{"compound": "ThIBr", "space_group": "P6₃/mmc, no. 194", "method": "rev-vdW-DF2", "E_form [eV atom⁻¹]": -1.28}
{"compound": "ytterbium thioaluminate", "space_group": "Cccm, no. 66", "method": "r2SCAN", "E_form [eV atom⁻¹]": -1.59}